Calculated properties

Q: What does LAK on r2SCAN geometries give for an O atom (bonded to 1 In, 1 Ga and 1 Zn; 2.47 Å from the defect) at an O vacancy holding two H (charge 0; as two H on metals; the missing O was bonded to 2 In, 1 Ga and 1 Zn; nearest metals Zn at 2.0 Å, Ga at 2.4 Å, In at 2.5 Å, In at 2.5 Å and Ga at 3.3 Å) in amorphous InGaZnO4 of low density (4.75 g/cm³) (remark: such values missed their lab check; a learned potential made the glass; the sign means little, as η is near 1)?
A: The NQCC C_Q for ¹⁷O is -3.99 MHz.

Task: estimate the harmonic transition-state theory on rev-vdW-DF2 result for the reaction N2H4* → NH2NH* + H* on Ru(0001) precovered with 1.3 (Cp) per nm² (1.59 nm² cell) (remark: this method missed its lab check on clean surfaces' barriers; any barrier to entering the layer is left out).
Answer: log10 of the reactive sticking probability at 300 °C, assuming no blocking by the layer 0.0

Q: What does HSE06-D3(BJ)//r2SCAN+rVV10 give for the reaction [C2H3O2]* + Ru(C6H6)(chd) → [C2H3O2]Ru(C6H6)* + chd (Ru(C6H6)(chd) = (benzene)(1,3-cyclohexadiene)ruthenium) at a full inhibitor layer of acetic acid (bound by AcOH + OH* → C2H3O2* + H2O; 0.7 per nm²) on methylated amorphous SiO2 (a model of SiOCH), with 2.8 Si-CH3 and 1.4 OH per nm² (1.45 nm² cell) (remark: not checked against measurements; from a constrained structure, not a true saddle; one patch of a glass that a learned potential made; the products lie above the transition state; the slab may have a lower form)?
A: The apparent barrier (transition state vs. separated reactants) is 2.59 eV.

Task: estimate the DD-r2SCAN result for interstitial hydrogen adjacent to a fluorine-on-oxygen substitution in monoclinic hafnium(IV) oxide (O sublattice position coordinated by 3 Hf atoms, mean separation 2.08 Å, total spin magnetization 0 μB (charge state 0), 1 μB (charge state -1)) (remark: one charge is never the lowest (negative U)).
Answer: mass-weighted displacement ΔQ between charge states 0 and -1 2.50 amu^½ Å and largest shift in atomic position between the relaxed 0 and -1 charge states 0.20 angstrom

Task: estimate the rev-vdW-DF2//r2SCAN+rVV10 result for the reaction SiH2Cl* + H* → SiH2* + HCl(g) (elimination from an adsorbed fragment; the group's Cl leaves with the other site's H, and its Si atom bonds to that site) at the two atoms of one dimer (Si-SiH2Cl and Si-H) on otherwise H-terminated Si(001)-(2×1) (surface supercell of 2.36 nm²) (remark: not checked against measurements).
Answer: activation energy relative to the initial point of the path 2.46 eV and reverse activation energy from the adsorbed products 0.61 eV

Task: estimate the RPBE//rev-vdW-DF2 result for the reaction N2H4* + O* → NH2NH* + OH* on Mo(321) (remark: the barrier may be too low, as DFT didn't follow the whole path).
Answer: activation energy relative to the separately adsorbed reactants 0.52 eV